Calculated properties

1. thermal atomic layer deposition of rhodium from [Rh(C₂H₄)₂(acac)] and B₂H₆ on the Rh(100) surface, doses: 10 Pa for 2 s then 100 Pa for 10 s, with 5 s purges, acac: acetylacetonate: a mean-field microkinetic model on optB88-vdW//rev-vdW-DF2 (worse than guessing on published processes) (remark: this model missed its lab check; the model has no sink for the precursor's carbon, so any that stays limits growth; saturation is unsure, as dense layers rebuild the surface; no growth of Rh, with solid B favoured; that may be false, as this functional puts deposition too far uphill) net Rh atom uptake per ALD cycle at 100 °C 0.00 atoms/nm², net Rh atom uptake per ALD cycle at 200 °C 0.00 atoms/nm², net Rh atom uptake per ALD cycle at 300 °C 0.00 atoms/nm², net Rh atom uptake per ALD cycle at 400 °C 0.00 atoms/nm²